In2Ga5P3Bi4 (space group #160) by r2SCAN => volumetric mass density 6.308 g/cm³, mean NN distance 2.572 Å, unit-cell edge length a 4.308 Å, c-axis lattice parameter 74.05 Å, average distance from the Bi site to its 4 nearest neighbors 2.709 Å
MnZn6CoN2 (space group #139) by TM (remark: doubtful) => formation energy per atom 0.23 eV/atom